* (101) surface of α-cristobalite SiO2 with 4.9 Q³ silanols/nm², gain peak (mostly the O-H stretch of hydrogen-bonded OH bonded to Si; the lower in wavenumber of 2 such) in the infrared difference spectrum (after less before, reacting groups only, field normal to the surface, 20 cm-1 line width) of the step O-H* + HfCp(NMe2)3 → O-Hf(C5H5)(NMe2)2* + HNMe2, 1.6 nm² cell: r2SCAN+rVV10 (remark: not checked against measurements; the product may have lower forms) IR intensity gain per cell, expressed as a single line of equal peak height 860 km/mol
* surface reaction CH2CH* + O* ⟶ C2H2* + OH* on the Ru(0001) slab: optB88-vdW//rev-vdW-DF2 (remark: the same calculation in rev-vdW-DF2 missed its lab check) E_a relative to separately adsorbed reactants 1.39 eV
* Ti adatom on free-standing graphene with a divacancy: HSE06+rVV10 on r2SCAN+rVV10 geometries (remark: the same calculation in r2SCAN+rVV10 missed its lab check) −ΔE_ads at the most stable site, relative to the free atom 7.09 eV, saddle-point energy for permeation relative to the free atom -5.92 eV, lowest-energy-site energy with respect to an adatom on the pristine monolayer -5.75 eV, energy relative to an adatom on the pristine sheet at the transition state for passing through -4.58 eV
* clean Cu(111), tetraisopropoxohafnium adsorbed on a full inhibitor layer of acetylacetone (enol) (bound by Hacac → C5H7O2* + ½ H2; 2.7 per nm²), 1.48 nm² cell: r2SCAN+rVV10 (remark: not checked against measurements; the inhibitors move aside, over an unknown barrier) molecular ΔE_ads (negative for binding) -0.99 eV
* amorphous form of Ga2O3, Ga atom (bonded to 4 O; 2.44 Å from the defect) at interstitial H (charge +1; as a hydroxyl; nearest metals Ga at 2.3 Å, Ga at 2.4 Å, Ga at 2.4 Å, Ga at 2.8 Å and Ga at 3.0 Å): LAK on r2SCAN geometries (remark: such values missed their lab check; a learned potential made the glass) ⁷¹Ga C_Q -16.8 MHz
* Pt (Fm-3m), Cl trapped at a vacancy, Cl next to 9 Pt: r2SCAN (remark: run without spin, though r2SCAN would give the crystal moments; rough, from a coarse k-mesh) relaxation volume 5.5 Å3
* amorphous In-Ga-Zn-O (In:Ga:Zn = 4:2:3), O atom (bonded to 2 In and 2 Ga; 3.36 Å from the defect) at interstitial H (charge +1; as a hydroxyl; nearest metals Zn at 2.3 Å, Zn at 2.4 Å, In at 2.7 Å, In at 2.8 Å and Ga at 2.9 Å): r2SCAN (remark: not checked against measurements; a learned potential made the glass; the structure isn't a minimum in HSE06; includes a lasting rearrangement of the glass; without the cell's charged background, about 0.2 eV higher per unit of positive charge; with the core hole its sign may differ) initial-state oxygen 1s core-electron binding energy minus its mean value in the film without defects 0.41 eV, initial-state ΔBE(O 1s) vs. the same atom without the defect 0.04 eV
* aniline adsorbed on bare β-Si3N4(0001), coverage 0.67 per nm², intact: CCSD(T)-corrected RPA+rSE//r2SCAN+rVV10 (remark: not checked against measurements; the surface is metastable, as it has a lower form) E_ads (negative for stable adsorption) -4.31 eV
* bare Si(100), with buckled dimers (p(2×2)), surface Si atom (bonded to 3 Si, and to Si of the adsorbate; 0.3 Å below the adsorbate-free surface's top heavy atom; one of 2 alike) beside reacted Si2H6 (split into 2 × SiH3 (on Si)), coverage 0.85 per nm²: HSE06 ΔSCF on r2SCAN+rVV10 geometries (remark: its lab check passed, but had no case like this; other products may be lower) Si 2p3/2 core ionization energy (relative to the vacuum level of the surface with no adsorbate, calibrated using one experimental peak) 104.23 eV, Si 2p3/2 CLS relative to the substrate component -0.07 eV
* Rh, Pt(Rh): r2SCAN (remark: the same calculation in PBEsol missed its lab check) principal value of the isotropic elastic dipole tensor, P (positive = expansive) 2.7 eV
* gaseous iBu, name: isobutyl radical: B2GP-PLYP-D3(BJ)//ωB97X-D3(BJ) EA_ad -0.01 eV
* amorphous In-Ga-Zn-O (In:Ga:Zn = 1:1:2), O atom (bonded to 2 In and 1 Ga; 2.96 Å from the defect) at an O vacancy (charge 0; the missing O was bonded to 1 In, 1 Ga and 2 Zn; nearest metals Zn at 1.6 Å, Zn at 1.7 Å, In at 2.1 Å, Ga at 2.9 Å and Ga at 3.7 Å): HSE06 on r2SCAN geometries (remark: such values missed their lab check; a learned potential made the glass; includes a lasting rearrangement of the glass; the sign means little, as η is near 1) oxygen-17 quadrupolar coupling C_Q 4.41 MHz
* the gas-phase dissociation PtCl → Pt + Cl: CCSD(T)//ωB97X-D3(BJ) (remark: not checked against measurements; a ground state's spin is unsure) D_0 3.25 eV
* YNi4Si (Cmmm, No. 65), r2SCAN structure, axes c < a < b: HSE06 + Boltzmann transport with a constant mean free path (remark: not checked against measurements) [ρ(B) − ρ(0)]/ρ(0) (orbital, B ⊥ J, mean of three axes, Bλ = 100 T nm) 1.5 %, [ρ(B) − ρ(0)]/ρ(0) (orbital, B ⊥ J, mean of three axes, Bλ = 1000 T nm) 43 %, orbital Δρ/ρ (B ∥ I, three-axis average, Bℓ = 100 T nm) 0.83 %, orbital Δρ/ρ (B ∥ I, three-axis average, Bℓ = 1000 T nm) 21 %
* elementary step Ir(CH2CHCH2)(CO)* → Ir(CH2CHCH2)* + CO* on Si-terminated IrSi(011) (b < a < c setting): harmonic transition-state theory on rev-vdW-DF2 (remark: this method missed its lab check on barriers; the barrier may be too low, as DFT didn't follow the whole path) log10 k_fwd (s⁻¹) at 200 °C 4.0, log10 k_fwd (s⁻¹) at 300 °C 5.6, log10 k_fwd (s⁻¹) at 400 °C 6.7, log10 k_b (s⁻¹ per site, unit coverages) at 300 °C 7.5
* reduced-density amorphous InGaZnO4 (ρ = 4.75 g cm⁻³), In atom (bonded to 5 O; 3.87 Å from the defect) at an O vacancy holding one H (charge -1; as H on metal; the missing O was bonded to 1 In, 1 Ga and 1 Zn; nearest metals Zn at 1.6 Å, Ga at 2.0 Å, In at 2.5 Å, Ga at 3.2 Å and Zn at 3.7 Å): r2SCAN (remark: not checked against measurements; a learned potential made the glass; metals trap two of the electrons, and in HSE06 such forms are almost never as stable as charge +1; without the cell's charged background, about 0.2 eV higher per unit of positive charge; with the core hole its sign may differ) initial-state indium 1s core-electron binding energy minus its mean value in the film without defects -0.46 eV, initial-state ΔBE(In 1s) vs. the same atom without the defect -0.53 eV